monoclinic HfO2 (P21/c), N on O's site next to interstitial Cu, charge +1, spin 1/2, on the O site with 3 Hf at a mean 2.08 Å, about C1 symmetry, nucleus: Hf with 6 O at 2.05 to 2.25 Å, 1 N at 2.10 Å and 1 Cu at 2.52 Å, 2.52 Å from the atom with the most spin | hybrid DFT (HSE06) (remark: hardly checked against measurements for such a metal; the isotropic part lacks core polarization) | ¹⁷⁷Hf principal hyperfine coupling constant (smallest in magnitude): -6.33 MHz | principal component of A(¹⁷⁷Hf) with the second-largest magnitude: -6.95 MHz | principal component of A(¹⁷⁷Hf) with the largest absolute value: -7.30 MHz
third transition state in the aqueous cleavage of the Si-O bond of Si(NH2)(OH)2-OSiH3 (a cluster model of silicon oxynitride) by H2F3⁻, 3 further explicit waters, etchant at 1 mol/L, associative path; at this point: H transfer | B3LYP-D4/C-PCM | silicon–oxygen separation along the bond to the leaving group: 1.859 Å | imaginary frequency (absolute value): 82 cm⁻¹
TiN(111), with a full layer of O in the places of the next N, and H on one O in three, loss peak (mostly the O-H stretch of OH bonded to three Ti) in the infrared difference spectrum (after less before, reacting groups only, field normal to the surface, 20 cm-1 line width) of the step O-H* + SiMe3(NMe2) → O-SiMe3* + HNMe2, 0.9 nm² cell | r2SCAN+rVV10 (remark: such values missed their lab check in r2SCAN+rVV10; an idealized termination; the product may have lower forms) | harmonic vibrational wavenumber ν̃: 3777 cm⁻¹
TaN(100) (cubic, clean, distorted), C atom (bonded to H and 3 F) of intact adsorbed CHF3, coverage 0.65 per nm² | r2SCAN ΔSCF on r2SCAN+rVV10 geometries (remark: not checked against measurements; the thin slab distorts; the surface is metastable, as it has a lower form; the slab is probably too thin, so it may be 0.4 eV off) | ΔBE(C 1s) vs. C bonded to H and 3 F in CHF₃(g) (adsorbate-free surface work function added): -2.72 eV | initial-state part of the C 1s shift (relative to C bonded to H and 3 F in gaseous CHF3, after adding the adsorbate-free surface's work function): 0.54 eV | final-state (screening) part of the C 1s shift (relative to C bonded to H and 3 F in gaseous CHF3, after adding the adsorbate-free surface's work function): -3.26 eV
the reaction RhO(MeCp)* → Rh(MeCp)* + O* on Rh(211) | harmonic transition-state theory on optB88-vdW//rev-vdW-DF2 (remark: the same calculation in rev-vdW-DF2 missed its lab check on barriers; an adsorbate's ring lies on the surface, and has nearly left its metal) | log10(k_rev/s⁻¹) at 300 °C, per site at unit coverages: 7.9
CdI₂-type ZnCl₂ on PtS₂ in antiparallel AbC AcB stacking, sites lettered from the bottom, anions in capitals, strained to a common lattice | optB86b-vdW (remark: not checked against measurements) | van der Waals gap (distance between facing atomic planes): 3.032 Å | electrostatic potential jump from the vacuum below to the vacuum above: 204.8 mV | interlayer shear mode of rigid layers: 17.6 cm⁻¹ | interlayer breathing mode of rigid layers: 32.0 cm⁻¹
B-doped In₂O₃ (Ia-3, 9.5×10²⁰ cm⁻³, 3.12% of In sites substituted), periodic array of neutral dopants, site beside 6 O, at the undoped r2SCAN lattice, site symmetry 1, no spin-orbit coupling | HSE06 on r2SCAN geometries (remark: not checked against measurements; another form is close in energy, and other methods may prefer it) | v_doped/v_undoped (conduction band velocity, supercell folding corrected, at the filling level for one electron per dopant): 0.97 | unfolded conduction-band spectral weight at the Fermi level expected for one electron per dopant: 92 % | contribution of boron orbitals to the conduction band at the hypothetical Fermi surface for one electron per dopant: 0.3 % | conduction-band character from the original atom on the dopant site before substitution, at the one-electron-per-dopant Fermi level: 1.6 %
bare Mo(110), band of the skeletal bend at O bonded to Al, C and two Mo (mixed with the rock of CH3 bonded to C; one mode per cell) at the reacting site after the step AlMe2(OiPr) → AlMe(OiPr)* + Me*, 1.1 nm² cell | r2SCAN+rVV10 (remark: the product may have lower forms) | contribution of the assigned motion to the band: 32 %
shorted thin-film capacitor of wurtzite-structured Al₀.₆₇Sc₀.₃₃N(0001) with Ti-terminated TiN(111) as top and bottom electrodes, 8 cation planes thick, ordered alloy with zigzag chains of the rarer cation, rock-salt TiN strained to fit the film, abrupt single-domain model, with 1/3 H added for each outermost cation at its top interface, polarized toward the top interface | PBEsol on r2SCAN+rVV10 geometries (remark: not checked against measurements; the electrode is strained by up to 5.6%) | shift in the top-electrode electron injection barrier, referenced to the stoichiometric interface: -0.27 eV
rutile GeO₂ (P4₂/mnm, no. 136), arsenic–vacancy defect pair (AsGe–VGe), charge -2, spin 1/2, about C1 symmetry | r2SCAN on HSE06 geometries | net unpaired spin on all arsenic atoms combined: 0.00 electrons | net unpaired spin on all germanium atoms combined: -0.02 electrons | net unpaired spin on all oxygen atoms combined: 1.02 electrons
gaseous GeF, name: fluorogermylidyne radical | binary-encounter-Bethe (BEB) theory on G0W0 levels//ωB97X-D3(BJ) (remark: not checked against measurements) | total electron-impact ionization cross section Q_ion(8 eV): 0.0844 Å² | total electron-impact ionization cross section Q_ion(10 eV): 0.460 Å² | total electron-impact ionization cross section Q_ion(12 eV): 0.781 Å² | total electron-impact ionization cross section Q_ion(15 eV): 1.28 Å² | total electron-impact ionization cross section Q_ion(20 eV): 2.29 Å² | total electron-impact ionization cross section Q_ion(30 eV): 3.63 Å²
RhF6 adsorbed on Si-terminated MnP-type RhSi(011) (axes b < a < c) precovered with 7.6 CH3 per nm², 1.58 nm² cell | optB88-vdW//rev-vdW-DF2 (remark: the same calculation in rev-vdW-DF2 missed its lab check on clean surfaces; the layer rearranges into a higher form than its reference, and a lower one may exist; it may split as it lands; the search may have missed a lower arrangement of the layer) | adsorption energy relative to that on the clean surface (positive = destabilized): 1.61 eV
Si (Fd3̄m, no. 227), Ca_i at the core of the undissociated screw dislocation, Burgers vector 1/2⟨110⟩, line along ⟨110⟩, core structure: glide set, reconstructed with a double period, one defect per 15.4 Å of line | DFT (r2SCAN) | nearest-neighbor distance of Ca at the dislocation core, charge state +1: 2.83 Å | Löwdin atomic charge of Ca at the dislocation core (defect charge state +1): 1.74 e | m_Hirshfeld(Ca) at the dislocation core, q = +1: 0.07 μB | lowest-energy site to core center distance (q = +1): 1.4 Å | excess Voronoi volume of its most stable site in the clean dislocation core, for charge state +1: 4.7 %
carbon dangling bond (three silicon neighbors) with added oxygen near the interface between SiO₂ and the polar faces of 4H-SiC, 1.0 Å into the 4H-SiC from interface 2, the C face, (000-1), of 4H-SiC against SiO2 | hybrid DFT (HSE06) (remark: one site in one model; this method missed its lab check) | isotropic 17O hyperfine splitting constant of the atom bearing the most spin density, in the +1 charge state: -31.8 MHz
hafnon (HfSiO₄), potassium-for-silicon substitution (KSi), with the pure elements as reservoirs | rev-vdW-DF2 with HSE06 band edges (remark: not converged with the cell's size; not checked against measurements) | formation energy for E_F in the middle of the band gap: 10.31 eV | favored charge state for the Fermi level at the gap center: -3 e
amorphous InGaZnO₄, O atom (bonded to 1 Ga and 2 Zn; to 2 Ga and 2 Zn without the defect; 2.00 Å from the defect) at an O vacancy with one H 2.3 Å away (charge +1; as H on metal; the missing O was bonded to 1 In, 1 Ga and 2 Zn; the metals nearest to the vacant site are Ga at 2.0 Å, Zn at 2.2 Å, Zn at 2.4 Å, In at 3.0 Å and Ga at 3.1 Å) | DFT (r2SCAN) (remark: not checked against measurements; a learned potential made the glass; without the cell's charged background, about 0.2 eV higher per unit of positive charge; with the core hole its sign may differ) | O 1s XPS binding energy shift (initial-state approximation) referenced to the mean of all O sites in the defect-free film: -0.35 eV | initial-state contribution to the O 1s binding energy shift, referenced to the same atom with no defect present: -0.19 eV